- C1 S3 Ta3 in P21/m: r2SCAN C-site V_zz 0.39 ×10²¹ V/m², electric field gradient asymmetry η at the carbon nucleus 0.45
- As1 Hf1 P1 Zr1 in P63mc: r2SCAN P-site V_zz 0.75 ×10²¹ V/m², electric field gradient asymmetry η at the phosphorus nucleus 0.00
- C14H16N2S4 in C2/c: r²SCAN+rVV10 N-site V_zz -6.67 ×10²¹ V/m², electric field gradient asymmetry η at the nitrogen nucleus 0.49, magnitude of C_Q(N) 3.30 MHz, position of the highest-frequency peak in the nitrogen NQR spectrum 2.88 MHz
- Al8 Ni4 Sr1 in I4/mmm: r2SCAN Sr-site V_zz 2.39 ×10²¹ V/m², electric field gradient asymmetry η at the strontium nucleus 0.00, magnitude of C_Q(Sr) 17.7 MHz, position of the highest-frequency peak in the strontium NQR spectrum 2.94 MHz, Ni-site V_zz -2.49 ×10²¹ V/m², electric field gradient asymmetry η at the nickel nucleus 0.60
- Cu2 Ge2 La1 in P4/nmm: r2SCAN La-site V_zz 4.14 ×10²¹ V/m², electric field gradient asymmetry η at the lanthanum nucleus 0.00, magnitude of C_Q(La) 20.6 MHz, position of the highest-frequency peak in the lanthanum NQR spectrum 4.42 MHz
- PrCoGa in Pnma: r2SCAN Co-site V_zz -1.33 ×10²¹ V/m², electric field gradient asymmetry η at the cobalt nucleus 0.95, magnitude of C_Q(Co) 13.5 MHz, position of the highest-frequency peak in the cobalt NQR spectrum 2.62 MHz, Ga-site V_zz -4.24 ×10²¹ V/m², electric field gradient asymmetry η at the gallium nucleus 0.79
- Li1 O6 Ta1 Te1 in R3: r2SCAN Li-site V_zz 0.133 ×10²¹ V/m², electric field gradient asymmetry η at the lithium nucleus 0.00, magnitude of C_Q(Li) 0.129 MHz, position of the highest-frequency peak in the lithium NQR spectrum 0.064 MHz, Ta-site V_zz -0.101 ×10²¹ V/m², electric field gradient asymmetry η at the tantalum nucleus 0.00
- B1 H3 Mg3 O6 in P63/m: r2SCAN Mg-site V_zz 0.70 ×10²¹ V/m², electric field gradient asymmetry η at the magnesium nucleus 0.23, magnitude of C_Q(Mg) 3.38 MHz, position of the highest-frequency peak in the magnesium NQR spectrum 1.00 MHz, H-site V_zz 4.55 ×10²¹ V/m², electric field gradient asymmetry η at the hydrogen nucleus 0.00
- C10H14B2Cl4CuN2O4 in P-1: r²SCAN+rVV10 Cu-site V_zz -13.1 ×10²¹ V/m², electric field gradient asymmetry η at the copper nucleus 0.12, magnitude of C_Q(Cu) 69.9 MHz, position of the highest-frequency peak in the copper NQR spectrum 35.0 MHz
- As1 S1 Y1 in P4/nmm: r2SCAN Y-site V_zz 2.00 ×10²¹ V/m², electric field gradient asymmetry η at the yttrium nucleus 0.00, As-site V_zz -31.9 ×10²¹ V/m², electric field gradient asymmetry η at the arsenic nucleus 0.00, magnitude of C_Q(As) 240 MHz, position of the highest-frequency peak in the arsenic NQR spectrum 120 MHz
- CsYSeS in P-3m1: r²SCAN+rVV10 Cs-site V_zz -16.8 ×10²¹ V/m², electric field gradient asymmetry η at the cesium nucleus 0.00, magnitude of C_Q(Cs) 1.39 MHz, position of the highest-frequency peak in the cesium NQR spectrum 0.298 MHz, Se-site V_zz 0.66 ×10²¹ V/m², electric field gradient asymmetry η at the selenium nucleus 0.00
- Ir9 Ni1 Ti2 in P4/mmm: r2SCAN Ti-site V_zz -0.54 ×10²¹ V/m², electric field gradient asymmetry η at the titanium nucleus 0.00, magnitude of C_Q(Ti) 3.21 MHz, position of the highest-frequency peak in the titanium NQR spectrum 0.689 MHz, Ni-site V_zz -2.30 ×10²¹ V/m², electric field gradient asymmetry η at the nickel nucleus 0.00